Calculations on tetragonal chromium tin iridium oxide CrSnIrO6 [No. 102] with r2SCAN+U yield a Cr RMS displacement per axis at 0 K of 0.035 angstrom, a Sn RMS displacement per axis at 0 K of 0.029 angstrom, an Ir RMS displacement per axis at 0 K of 0.024 angstrom and an O RMS displacement per axis at 0 K of 0.051 angstrom.

Calculations on cubic titanium niobium nitride Ti7NbN8 [No. 225] with r²SCAN yield a Ti RMS displacement per axis at 0 K of 0.040 angstrom, a Nb RMS displacement per axis at 0 K of 0.033 angstrom and a N RMS displacement per axis at 0 K of 0.049 angstrom.